Calculated properties

In2SeS in R3m, sheet, 2 layers
functional: PET-OMat-S+D3(BJ) (machine-learned potential)
cleaving energy: 0.31 J m⁻²